DFT (r2SCAN) run on CuZn3 in Cmcm finished: 3d-projected local density of states at the Fermi level per eV per copper atom = 0.063, 3d-projected local density of states at the Fermi level per eV per zinc atom = 0.005
DFT (r2SCAN) run on La2MgPd3Sb4 in P-4m2 finished: 5d-projected local density of states at the Fermi level per eV per lanthanum atom = 0.45, 4f-projected local density of states at the Fermi level per eV per lanthanum atom = 0.070, 4d-projected local density of states at the Fermi level per eV per palladium atom = 0.19, 5s-projected local density of states at the Fermi level per eV per antimony atom = 0.039, 5p-projected local density of states at the Fermi level per eV per antimony atom = 0.22
DFT (r2SCAN) run on CoRuRh2Ir4 in P2/m finished: 3d-projected local density of states at the Fermi level per eV per cobalt atom = 1.05, 4d-projected local density of states at the Fermi level per eV per ruthenium atom = 1.10, 4d-projected local density of states at the Fermi level per eV per rhodium atom = 1.06, 5d-projected local density of states at the Fermi level per eV per iridium atom = 0.86
DFT (r2SCAN) run on Sr2Zn3Ga4Al in P-4m2 finished: 4d-projected local density of states at the Fermi level per eV per strontium atom = 0.34, 3d-projected local density of states at the Fermi level per eV per zinc atom = 0.013, 4s-projected local density of states at the Fermi level per eV per gallium atom = 0.034, 4p-projected local density of states at the Fermi level per eV per gallium atom = 0.42, 3p-projected local density of states at the Fermi level per eV per aluminum atom = 0.14
DFT (r2SCAN) run on CaAu7 in Fm-3m finished: 3d-projected local density of states at the Fermi level per eV per calcium atom = 0.36, 5d-projected local density of states at the Fermi level per eV per gold atom = 0.11
DFT (r2SCAN) run on CaCu4Ga in P-6m2 finished: 3d-projected local density of states at the Fermi level per eV per calcium atom = 0.26, 3d-projected local density of states at the Fermi level per eV per copper atom = 0.10, 4s-projected local density of states at the Fermi level per eV per gallium atom = 0.072, 4p-projected local density of states at the Fermi level per eV per gallium atom = 0.55
DFT (r2SCAN) run on Y3SiO in Pnma finished: 4d-projected local density of states at the Fermi level per eV per yttrium atom = 0.40, 3p-projected local density of states at the Fermi level per eV per silicon atom = 0.10, 2p-projected local density of states at the Fermi level per eV per oxygen atom = 0.028
DFT (r2SCAN) run on PuRuB4 in Pbam finished: 6d-projected local density of states at the Fermi level per eV per plutonium atom = 0.16, 5f-projected local density of states at the Fermi level per eV per plutonium atom = 1.32, 4d-projected local density of states at the Fermi level per eV per ruthenium atom = 0.32, 2p-projected local density of states at the Fermi level per eV per boron atom = 0.067
r2SCAN+rVV10 run on Ba2InGa2As4 in C2/m finished: 4p-projected local density of states at the Fermi level per eV per arsenic atom = 0.14
DFT (r2SCAN) run on Sr2Rh4InSb3 in P-4m2 finished: 4d-projected local density of states at the Fermi level per eV per strontium atom = 0.47, 4d-projected local density of states at the Fermi level per eV per rhodium atom = 0.67, 5s-projected local density of states at the Fermi level per eV per indium atom = 0.054, 5p-projected local density of states at the Fermi level per eV per indium atom = 0.48, 5s-projected local density of states at the Fermi level per eV per antimony atom = 0.042, 5p-projected local density of states at the Fermi level per eV per antimony atom = 0.45
DFT (r2SCAN) run on Ni2ZnGa2 in P-3m1 finished: 3d-projected local density of states at the Fermi level per eV per nickel atom = 0.44, 3d-projected local density of states at the Fermi level per eV per zinc atom = 0.017, 4s-projected local density of states at the Fermi level per eV per gallium atom = 0.048, 4p-projected local density of states at the Fermi level per eV per gallium atom = 0.29
r2SCAN+rVV10 run on In7GaBi4 in C2/m finished: 5s-projected local density of states at the Fermi level per eV per indium atom = 0.13, 5p-projected local density of states at the Fermi level per eV per indium atom = 0.26, 4s-projected local density of states at the Fermi level per eV per gallium atom = 0.052, 4p-projected local density of states at the Fermi level per eV per gallium atom = 0.45, 6s-projected local density of states at the Fermi level per eV per bismuth atom = 0.051, 6p-projected local density of states at the Fermi level per eV per bismuth atom = 0.37
r2SCAN+rVV10 run on Ba2SbTe5 in I4mm finished: 5d-projected local density of states at the Fermi level per eV per barium atom = 0.055, 5s-projected local density of states at the Fermi level per eV per antimony atom = 0.086, 5p-projected local density of states at the Fermi level per eV per antimony atom = 0.29, 5s-projected local density of states at the Fermi level per eV per tellurium atom = 0.020, 5p-projected local density of states at the Fermi level per eV per tellurium atom = 0.27
r2SCAN+rVV10 run on PtIn6Bi2 in P-62m finished: 5d-projected local density of states at the Fermi level per eV per platinum atom = 0.21, 5s-projected local density of states at the Fermi level per eV per indium atom = 0.15, 5p-projected local density of states at the Fermi level per eV per indium atom = 0.27, 6s-projected local density of states at the Fermi level per eV per bismuth atom = 0.062, 6p-projected local density of states at the Fermi level per eV per bismuth atom = 0.40
DFT (r2SCAN) run on Ca5LaIn3 in P63/mcm finished: 3d-projected local density of states at the Fermi level per eV per calcium atom = 0.66, 5d-projected local density of states at the Fermi level per eV per lanthanum atom = 1.23, 4f-projected local density of states at the Fermi level per eV per lanthanum atom = 0.12, 5s-projected local density of states at the Fermi level per eV per indium atom = 0.018, 5p-projected local density of states at the Fermi level per eV per indium atom = 1.31
DFT (r2SCAN) run on YNiSi in P-6m2 finished: 4d-projected local density of states at the Fermi level per eV per yttrium atom = 0.97, 3d-projected local density of states at the Fermi level per eV per nickel atom = 0.71, 3p-projected local density of states at the Fermi level per eV per silicon atom = 0.66
DFT (r2SCAN) run on Ca5InSn4 in P4/mmm finished: 3d-projected local density of states at the Fermi level per eV per calcium atom = 0.23, 5s-projected local density of states at the Fermi level per eV per indium atom = 0.050, 5p-projected local density of states at the Fermi level per eV per indium atom = 0.51, 5s-projected local density of states at the Fermi level per eV per tin atom = 0.053, 5p-projected local density of states at the Fermi level per eV per tin atom = 0.40
DFT (r2SCAN) run on Ba2Pt3Sn5 in Ibam finished: 5d-projected local density of states at the Fermi level per eV per barium atom = 0.38, 5d-projected local density of states at the Fermi level per eV per platinum atom = 0.22, 5s-projected local density of states at the Fermi level per eV per tin atom = 0.049, 5p-projected local density of states at the Fermi level per eV per tin atom = 0.33
DFT (r2SCAN) run on TbNiGa in Pnma finished: 5d-projected local density of states at the Fermi level per eV per terbium atom = 0.60, 3d-projected local density of states at the Fermi level per eV per nickel atom = 0.40, 4s-projected local density of states at the Fermi level per eV per gallium atom = 0.035, 4p-projected local density of states at the Fermi level per eV per gallium atom = 0.58
DFT (r2SCAN) run on CaMgCuGa in C2/m finished: 3d-projected local density of states at the Fermi level per eV per calcium atom = 0.34, 3d-projected local density of states at the Fermi level per eV per copper atom = 0.055, 4s-projected local density of states at the Fermi level per eV per gallium atom = 0.036, 4p-projected local density of states at the Fermi level per eV per gallium atom = 0.57
DFT (r2SCAN) run on LaMn9Si4 in I4/mcm finished: 5d-projected local density of states at the Fermi level per eV per lanthanum atom = 0.58, 4f-projected local density of states at the Fermi level per eV per lanthanum atom = 0.084, 3d-projected local density of states at the Fermi level per eV per manganese atom = 0.73, 3p-projected local density of states at the Fermi level per eV per silicon atom = 0.21
DFT (r2SCAN) run on Sr2AuGeSi2 in Fmmm finished: 4d-projected local density of states at the Fermi level per eV per strontium atom = 0.14, 5d-projected local density of states at the Fermi level per eV per gold atom = 0.020, 4s-projected local density of states at the Fermi level per eV per germanium atom = 0.001, 4p-projected local density of states at the Fermi level per eV per germanium atom = 0.079, 3p-projected local density of states at the Fermi level per eV per silicon atom = 0.11
DFT (r2SCAN) run on Hf3PtCu2 in P-3m1 finished: 5d-projected local density of states at the Fermi level per eV per hafnium atom = 1.16, 5d-projected local density of states at the Fermi level per eV per platinum atom = 0.35, 3d-projected local density of states at the Fermi level per eV per copper atom = 0.15
DFT (r2SCAN) run on Ni2Cu2Zn in C2/m finished: 3d-projected local density of states at the Fermi level per eV per nickel atom = 0.94, 3d-projected local density of states at the Fermi level per eV per copper atom = 0.13, 3d-projected local density of states at the Fermi level per eV per zinc atom = 0.011